DFT results

- RbLiMnI4 (I-4): r2SCAN+U+rVV10 total magnetic moment per atom 0.0 μB per atom
- Al$_{3}$Cr$_{4}$Ta$_{2}$C$_{3}$ (No. 15): r²SCAN total magnetic moment per atom 0.0 μB per atom
- PtCo$_{2}$Zr$_{2}$ (No. 127): r²SCAN total magnetic moment per atom 0.3 μB per atom
- GaCr$_{3}$ (No. 223): r²SCAN total magnetic moment per atom 0.0 μB per atom
- CrFrN$_{2}$ (No. 227): r²SCAN total magnetic moment per atom 0.2 μB per atom
- La2Ir3PtAs4 (P-4m2): r²SCAN total magnetic moment per atom 0.0 μB per atom
- Fe$_{2}$Se$_{3}$O$_{12}$ (No. 148): r2SCAN+U total magnetic moment per atom 0.0 μB per atom
- C$_{16}$H$_{24}$Mn$_{3}$N$_{22}$O$_{10}$ (No. 2): r2SCAN+rVV10 total magnetic moment per atom 0.0 μB per atom
- Ce2Re3Si5 (P4/mnc): r²SCAN total magnetic moment per atom 0.0 μB per atom
- AgGdSrTe$_{2}$Se (No. 63): r2SCAN+rVV10 total magnetic moment per atom 0.0 μB per atom
- Sn$_{2}$Co$_{2}$Th (No. 129): r²SCAN total magnetic moment per atom 0.0 μB per atom
- Pu$_{2}$PaNa$_{3}$N$_{6}$ (No. 12): r²SCAN total magnetic moment per atom 0.0 μB per atom